RbZnSbBr6 (P312, #149) by r2SCAN+rVV10 => average Bader volume of Rb 29.5 Å3, average Bader volume of Zn 11.5 Å3, average Bader volume of Sb 20.5 Å3, average Bader volume of Br 39.6 Å3
V4Au2CN (P-3m1, #164) by r²SCAN => N(E_F) with SOC 0.57 per eV per atom
RbAc(SO4)2 (P-1, #2) by r²SCAN => effective mass of electrons 0.51 mₑ
rubidium copper magnesium selenide RbCuMgSe2 (Cmme, #67) by r2SCAN+rVV10 => ratio of bulk modulus to shear modulus 2.14, longitudinal elastic wave velocity (v_l) 3.14 km s⁻¹, transverse acoustic velocity 1.69 km s⁻¹, average elastic wave velocity v_m 1.88 km s⁻¹, characteristic Debye temperature Θ 188 K, minimum lattice thermal conductivity κ_min 0.41 W/m·K